Simulation summary

When a Cl atom (bonded to Hf, and to Al of the surface; one of 2 alike) of intact adsorbed HfCl4 on clean Al(111) (at a coverage of 0.91/nm²) is calculated with RPBE ΔSCF on r2SCAN+rVV10 geometries (remark: its lab check passed, but had no case like this), the chlorine 2p3/2 electron binding energy below the Fermi level after calibration against a single experimental peak is 199.02 eV.